{"formula": "beta-Ga2O3", "sg": "C2/m", "case": "Fe on Ga's site, charge -1, spin 2, on the Ga site with 6 O at a mean 2.00 Å, about Cs symmetry, nucleus: Fe with 6 O at 2.01 to 2.22 Å, part of the defect and with the most spin", "xc": "r2SCAN on HSE06 geometries", "remark": "transition-metal guests' couplings missed their lab check; the orbital term is left out, and may be large", "⁵⁷Fe isotropic HFC constant [MHz]": -18.9, "anisotropic ⁵⁷Fe hyperfine coupling constant b (A∥ = a + 2b) [MHz]": 4.89}
{"formula": "wurtzite GaN", "sg": "P63mc", "case": "B on Ga's site next to Fe on Ga's site, charge 0, spin 5/2, about C1 symmetry, nucleus: Fe with 4 N at 1.95 to 2.02 Å, part of the defect and with the most spin", "xc": "PBEsol on HSE06 geometries", "remark": "transition-metal guests' couplings missed their lab check; the orbital term is left out, and may be large", "⁵⁷Fe isotropic HFC constant [MHz]": -11.1, "anisotropic ⁵⁷Fe hyperfine coupling constant b (A∥ = a + 2b) [MHz]": -0.21}